Calculations on monoclinic P21/c ZrO2 with 3.12% cation-site Ba doping and 1.56% of O sites vacant for charge compensation (clamped to the polar phase's (111) plane at +3% biaxial strain, in its own lowest orientation, one quasi-random Zr31BaO63 cell) with r2SCAN+rVV10 yield a mean Bader charge of Ba of 1.53 e, a mean Bader charge of Zr of 2.67 e and a mean Bader charge of O of -1.34 e.
With rev-vdW-DF2//r2SCAN+rVV10, we obtain for the reaction O-[C3H9Si]* + ZrCl4 → O-ZrCl3* + [C3H9Si]Cl at a full inhibitor layer of (dimethylamino)trimethylsilane (bound by SiMe3(NMe2) + H* → SiC3H9* + C2H7N; 2.8 per nm²) on a-SiO2 with a surface OH coverage of 4.1 per nm² (1.45 nm² cell) (remark: not checked against measurements; one patch of a glass that a learned potential made; the slab has a lower form) a transition-state energy (relative to the separated reactants) of 1.26 eV, an activation barrier (from the adsorbed state) of 1.68 eV, a reaction energy (from the separated reactants to the adsorbed products) of -0.36 eV and a reaction energy (from the separated reactants to the separated products) of -0.10 eV.
With r2SCAN meta-GGA, we obtain for a Ga atom (bonded to 4 O; 3.64 Å from the defect) at interstitial H (charge -1; as a hydroxyl; nearest metals Ga at 2.3 Å, Zn at 2.3 Å, Zn at 2.4 Å, Zn at 2.6 Å and Zn at 2.7 Å) in amorphous gallium zinc oxide with an atomic Ga:Zn ratio of 1:2 (remark: such values missed their lab check; a learned potential made the glass; metals trap two of the electrons, and in HSE06 such forms are almost never as stable as charge +1; includes a lasting rearrangement of the glass) a quadrupole coupling C_Q of ⁷¹Ga of -13.5 MHz and a field-gradient asymmetry η of 0.29.
Calculations on a Cl atom (in Cl3Ti; bonded to Ti, and to Rh of the surface; one of 2 alike) of the adsorbed product of the step TiCl4 → TiCl3* + Cl* on bare (111)-oriented rhodium surface (coverage 1.01 per nm²) with PBEsol ΔSCF on r2SCAN+rVV10 geometries (remark: not checked against measurements; the product may have lower forms) yield a core-level Cl 2p3/2 binding-energy shift (relative to Cl bonded to Ti in gaseous TiCl4, after adding the adsorbate-free surface's work function) of -2.14 eV.
Calculations on dissociative electron attachment to gas-phase AsH2Br yielding H⁻ and AsHBr with ωB97M-V//ωB97X-D3(BJ) (remark: not checked against measurements) yield a thermochemical threshold energy at 0 K of 2.15 eV.
Calculations on the gas-phase dissociative electron attachment e⁻ + AlMe3(NCMe) → AlMe3⁻ + MeCN (NCMe: acetonitrile) with PBE0-D3(BJ)//ωB97X-D3(BJ) (remark: not checked against measurements) yield a thermochemical threshold energy at 0 K of 0.74 eV.
With r2SCAN meta-GGA, we obtain for cubic Mo [Im-3m, #229] (in shear on (112) along [11-1], other stresses relaxed) (remark: not checked against measurements; approximate; only a few wavevectors were tested) a true stress at the first instability (by a soft phonon) of 20.6 GPa and an engineering shear strain at the first instability of 27.7 %.
With HISS + one-dimensional multiphonon theory with HSE06 coupling, we obtain for carbon in an interstitial position in wurtzite AlN [P63mc, #186] (net spin 1 μB at charge +1 and 2 μB at charge 0) (remark: the spin is unsure; other routes probably dominate; such values missed their lab check badly, and real capture can be far faster) a direct multiphonon capture cross-section at 300 K (electron capture at charge +1) of 7.1e-24 cm².
With transition-state theory on ωB97M-V//r2SCAN+rVV10, we obtain for the reaction N-H* + HfCl4 → N-HfCl3* + HCl at a full inhibitor layer of benzenethiol (bound by PhSH + NH2* → C6H5S* + NH3; 3.4 per nm²), less one molecule per cell, on amorphous Si3N4 with 4.3 NH2 and 4.3 NH per nm² (1.16 nm² cell, gas at 10 Pa) (remark: not checked against measurements; its edge-sharing tetrahedra may be unusually reactive; one patch of a glass that a learned potential made; the slab has a lower form; with estimated vibrations) a Arrhenius activation energy of the reaction from the adsorbed state (250 °C) of 1.56 eV, a log10 of the rate constant of the reaction from the adsorbed state in s⁻¹ (250 °C) of -1.9, a log10 of the reverse rate constant in s⁻¹ (250 °C) of 6.8, a Arrhenius activation energy of desorption of the gaseous product (250 °C) of 0.40 eV, a log10 of the rate constant of desorption of the gaseous product in s⁻¹ (250 °C) of 11.9 and a log10 of the reaction probability per collision (250 °C) of -6.2.
Calculations on Ru(acac)2(CO)2 adsorbed on Ru/Si-terminated CsCl-type RuSi(110) (acac: acetylacetonate) with optB88-vdW//rev-vdW-DF2 (remark: the same calculation in rev-vdW-DF2 missed its lab check on binding energies) yield a harmonic free energy of adsorption at 10 Pa (200 °C) of 0.58 eV, a harmonic free energy of adsorption at 10 Pa (300 °C) of 0.92 eV and a harmonic free energy of adsorption at 10 Pa (400 °C) of 1.26 eV.
With LC-ωPBE-D3(BJ)/SMD//B3LYP-D4, we obtain for the SiF3-OAs(OH)2 + OH⁻ reaction in water (Si–O cleavage, cluster model of arsenic-doped oxide) (3 further explicit waters, etchant at 1 mol/L, associative path) (remark: this method missed its lab check) a Gibbs energy of the reactant complex relative to the separated reactants (25 °C) of -11.3 kJ/mol, a Gibbs energy of the first transition state relative to the separated reactants (Si-O forms and H transfer, 25 °C) of 7.0 kJ/mol, a Gibbs energy of the first intermediate relative to the separated reactants (adduct, 25 °C) of -73.6 kJ/mol, a Gibbs energy of the second transition state relative to the separated reactants (Si-O forms, 25 °C) of -35.2 kJ/mol, a Gibbs energy of the second intermediate relative to the separated reactants (adduct, 25 °C) of -43.6 kJ/mol and a Gibbs energy of the third transition state relative to the separated reactants (3 H transfers, 25 °C) of -16.2 kJ/mol.
With r2SCAN meta-GGA, we obtain for an O atom (bonded to 1 In and 2 Zn; 2.59 Å from the defect) at interstitial H (charge -1; as H on metal; nearest metals In at 1.8 Å, Zn at 2.1 Å, In at 2.8 Å, Ga at 3.1 Å and Zn at 3.3 Å) in a-InGaZnO4 (cooling rate 270 K/ps) (remark: not checked against measurements; a learned potential made the glass; usually not the lowest form at this charge; includes a lasting rearrangement of the glass; without the cell's charged background, about 0.2 eV higher per unit of positive charge; with the core hole its sign may differ) an initial-state O 1s binding-energy shift (relative to its element's mean in the defect-free film) of -0.44 eV and an initial-state O 1s binding-energy shift (relative to the same atom without the defect) of -0.24 eV.
Calculations on the reaction C2H2(g) → C2H2* (addition to dangling bonds; one C atom bonds to each site) at the two atoms of one dimer (bare Ge and bare Ge) on otherwise H-covered Si(001)-2×1 (2.36 nm² cell) with ωB97M-V//r2SCAN+rVV10 (remark: r2SCAN+rVV10 missed its lab check on barriers) yield an activation barrier (from the adsorbed state) of 0.49 eV, a transition-state energy (relative to the separated reactants) of -0.09 eV and a reverse barrier of 2.06 eV.
Calculations on interstitial Co in a-SiN:H with 20 at.% H (charge +1, Fermi level at mid-gap, mean over cells' lowest sites) with PBEsol on r2SCAN geometries (remark: not checked against measurements; the glass is a bond-switching model; the glass settled further in some cells) yield a solution energy (against bulk Co) of 2.17 eV and a solution energy (against a free Co atom) of -3.65 eV.
Calculations on iron in an interstitial position in triclinic HfZrO4 [P-1, #2] (an ordered alloy) with r2SCAN meta-GGA (remark: this charge state isn't settled) yield a Bader charge of the Fe atom (defect charge +2) of 1.17 e and a Bader charge of the Fe atom (defect charge +1) of 0.96 e.
Calculations on interstitial H in non-crystalline Ga-Zn oxide of metal ratio Ga:Zn = 1:1 (162-atom sample no. 4) with r2SCAN meta-GGA (remark: a learned potential made the glass; not checked against measurements) yield a mean energy over all O sites, relative to the most stable form found (charge +1) of 0.75 eV and a standard deviation of the energy over all O sites (charge +1) of 0.35 eV.